DFT results

v2-sregTM run on monoclinic ordered MoSe0.5Te1.5 (Cm), two-dimensional structure, number of layers: 3 finished: calculated band-gap energy = 0.7 eV
hybrid DFT (HSE06) run on monoclinic PdTeSe(010) slab (P21/m), 11.7 Å slab finished: density of electronic states g(E) within roughly 0.2 eV on either side of the Fermi level = 0.339 states/eV per atom
hybrid DFT (HSE06) run on monoclinic InGa5AlSb7 (Cm) finished: calculated maximum bandgap in the neighbourhood of the Fermi energy = 0.656 eV, calculated ε(lowest unoccupied) − ε(highest occupied) = 0.656 eV
hybrid DFT (HSE06) run on monoclinic In3GaAl2As6 (Cm), V_{As}^0 center (next to 2 Ga and 2 In), 36 atoms per supercell, pure elements as reference (remark: doubtful: it includes the strain energy of another functional's geometry) finished: E_f = 3.3 eV
DFT (r2SCAN) run on tetragonal La2AgAl7 (P-4m2), V_{Al}^0 center (site 5 of 5), 30 atoms per supercell, pure elements as reference finished: E_f = 0.9 eV
r²SCAN+D3(BJ) run on monoclinic Hf3ZrTaS6Se4 (Cm) finished: cell volume per atom = 23 Å³ per atom
DFT (PBEsol) run on orthorhombic YIn7P8 (Fmmm), close dopant pair finished: density of electronic states g(E) within roughly 0.4 eV on either side of the Fermi level = 0.431 states/eV per atom
HISS run on orthorhombic CaCu2In (Pmma) finished: density of electronic states g(E) within roughly 0.2 eV on either side of the Fermi level = 0.314 states/eV per atom